WBO₄ (I4₁/amd) by r2SCAN → formation energy from the elements -2.26 eV atom⁻¹